Simulation summary

| Compound | Symmetry | Case | Method | Defect formation energy [eV] |
|---|---|---|---|---|
| InGaSeTe | R3m | neutral In vacancy (next to 1 Ga and 3 Te), 32-atom cell, from the pure elements | rev-vdW-DF2 | 2.04 |